DFT results

Q: What does mBEEF give for Sc5GaTe4 (space group I4/m, #87)?
A: The density of states N(E) averaged over approximately EF ± 0.2 eV is 0.481 states/eV per atom.

Task: estimate the MS-B86bl result for LaNiCuGa(11-20) (space group R3m, #160) (10.5 Å thick film).
Answer: density of states N(E) averaged over approximately EF ± 0.2 eV 0.796 states/eV per atom

Q: What does HSE06 give for the (10-10) surface of Mg6La2Ge3 (space group P-62m) (14.2 Å film)?
A: The density of states N(E) averaged over approximately EF ± 0.2 eV is 0.295 states/eV per atom.

Task: estimate the LDA result for the (110) surface of MgNbCo2 (space group Fm-3m) (10.6 Å film).
Answer: density of states N(E) averaged over approximately EF ± 0.2 eV 0.857 states/eV per atom and maximum site-projected spin moment 0.000 μB

Task: estimate the HSE06 result for Nb8Rh(110) (space group I4/mmm, #139) (6.8 Å thick film).
Answer: density of states N(E) averaged over approximately EF ± 0.2 eV 0.841 states/eV per atom

Q: What does r2SCAN give for Sc2ZnAl2(100) (space group P4/mbm, #127) (6.5 Å thick film)?
A: The density of states N(E) averaged over approximately EF ± 0.2 eV is 0.834 states/eV per atom.

Q: What does r2SCAN+D3(BJ) give for an ultrathin sheet of NbWS2Te2 (space group Cm, #8) (2-layer-thick film)?
A: The density of states N(E) averaged over approximately EF ± 0.2 eV is 0.589 states/eV per atom.

Q: What does SOGGA give for the (100) surface of Ta3Ni4 (space group I4/mmm) (4.7 Å film)?
A: The density of states N(E) averaged over approximately EF ± 0.2 eV is 1.255 states/eV per atom.